Computed values

Q: What does r2SCAN on HSE06 geometries give for a carbon atom occupying a nitrogen lattice site paired with interstitial oxygen in β-Si3N4 in P6_3/m (charge 0, spin 1/2, on the N site with 3 Si at a mean 1.74 Å, about Cs symmetry, nucleus: N with 3 Si at 1.73 to 1.75 Å, 3.38 Å from the atom with the most spin, mean of 2 alike)?
A: The e²Qq/h (¹⁴N) is -2.32 MHz and the spin-up minus spin-down electron count in the atom's Voronoi cell is 0.019 electrons.

Q: What does r2SCAN on HSE06 geometries give for interstitial carbon paired with interstitial nitrogen in 4H-SiC (4H polytype, charge 0, spin 1/2, about C1 symmetry, nucleus: N with 1 C at 1.43 Å and 2 Si at 1.65 to 1.72 Å, part of the defect, 2.22 Å from the atom with the most spin) (remark: this charge is never the stable one; the sign means little, as η is near 1)?
A: The e²Qq/h (¹⁴N) is 2.93 MHz.

Q: What does r2SCAN on HSE06 geometries give for an aluminum atom occupying a gallium lattice site paired with a gallium vacancy in wurtzite GaN (charge -2, spin 1/2, about C1 symmetry, nucleus: N with 4 Ga at 1.95 to 1.97 Å, 2.97 Å from the atom with the most spin)?
A: The e²Qq/h (¹⁴N) is -0.09 MHz and the spin-up minus spin-down electron count in the atom's Voronoi cell is 0.036 electrons.

Task: estimate the r2SCAN on HSE06 geometries result for interstitial hydrogen paired with interstitial hydrogen in h-BN in P6_3/mmc (at the measured lattice, charge +1, spin 1/2, about Cs symmetry, nucleus: N with 3 B at 1.46 Å, 1.86 Å from the atom with the most spin) (remark: this charge is never the stable one).
Answer: e²Qq/h (¹⁴N) 0.89 MHz and spin-up minus spin-down electron count in the atom's Voronoi cell 0.156 electrons

Q: What does r2SCAN on HSE06 geometries give for a nitrogen antisite on the aluminum site in wurtzite AlN (charge -2, spin 1, about Cs symmetry, nucleus: N with 1 N at 1.33 Å and 3 Al at 1.92 to 1.93 Å, 1.33 Å from the atom with the most spin)?
A: The e²Qq/h (¹⁴N) is 2.17 MHz and the spin-up minus spin-down electron count in the atom's Voronoi cell is 0.300 electrons.

Q: What does r2SCAN on HSE06 geometries give for a nitrogen antisite on the oxygen site paired with interstitial hydrogen in sinoite (Si2N2O) (charge -1, spin 1/2, about Cs symmetry, nucleus: N with 3 Si at 1.71 to 1.76 Å, 1.76 Å from the atom with the most spin, mean of 2 alike) (remark: this charge is never the stable one)?
A: The e²Qq/h (¹⁴N) is -2.10 MHz and the spin-up minus spin-down electron count in the atom's Voronoi cell is 0.041 electrons.

Task: estimate the r2SCAN on HSE06 geometries result for interstitial nitrogen in monoclinic ZrO2 (charge +2, spin 1/2, about C1 symmetry, nucleus: N with 2 O at 1.35 to 1.36 Å and 3 Zr at 2.41 to 2.93 Å, part of the defect and with the most spin).
Answer: e²Qq/h (¹⁴N) 5.13 MHz and spin-up minus spin-down electron count in the atom's Voronoi cell 0.653 electrons

Q: What does r2SCAN on HSE06 geometries give for a nitrogen atom occupying an oxygen lattice site in α-quartz SiO2 in P3_221 (charge +1, spin 1, about C1 symmetry, nucleus: N with 2 Si at 1.80 to 1.81 Å, part of the defect and with the most spin) (remark: HSE06, which gave the structure, may spread the hole too far)?
A: The e²Qq/h (¹⁴N) is -4.27 MHz and the spin-up minus spin-down electron count in the atom's Voronoi cell is 1.703 electrons.

Q: What does PBEsol on HSE06 geometries give for a nitrogen atom occupying an oxygen lattice site in anatase TiO2 (charge +2, spin 1/2, about Cs symmetry, nucleus: N with 1 O at 1.37 Å and 3 Ti at 1.97 to 2.69 Å, part of the defect and with the most spin) (remark: this charge is never the stable one; the sign means little, as η is near 1)?
A: The e²Qq/h (¹⁴N) is -4.53 MHz.

Task: estimate the r2SCAN on HSE06 geometries result for a nitrogen atom occupying an oxygen lattice site paired with interstitial hydrogen in B4 ZnO (charge +1, spin 1/2, about Cs symmetry, nucleus: N with 1 H at 1.03 Å and 3 Zn at 1.98 to 2.30 Å, part of the defect and with the most spin) (remark: the sign means little, as η is near 1).
Answer: e²Qq/h (¹⁴N) 3.85 MHz

Task: estimate the r2SCAN on HSE06 geometries result for a nitrogen atom occupying an oxygen lattice site in monoclinic HfO2 in P2_1/c (charge +2, spin 1/2, on the O site with 3 Hf at a mean 2.08 Å, about C1 symmetry, nucleus: N with 1 O at 1.39 Å and 2 Hf at 2.14 to 2.24 Å, part of the defect and with the most spin).
Answer: e²Qq/h (¹⁴N) -7.10 MHz and spin-up minus spin-down electron count in the atom's Voronoi cell 0.766 electrons

Q: What does PBEsol on HSE06 geometries give for interstitial nitrogen in c-Si (charge 0, spin 1/2, about Cs symmetry, nucleus: N with 3 Si at 1.73 to 1.78 Å, part of the defect, 1.73 Å from the atom with the most spin)?
A: The e²Qq/h (¹⁴N) is -2.20 MHz and the spin-up minus spin-down electron count in the atom's Voronoi cell is 0.013 electrons.